Computed values

compound, space group, case, functional, remark, highest Γ-point phonon frequency [cm-1]
TiAs2S6, R3, +1.5% biaxial strain in the (0001) plane, PET-OMAD-S+D3(BJ) (machine-learned potential), without LO-TO splitting, 404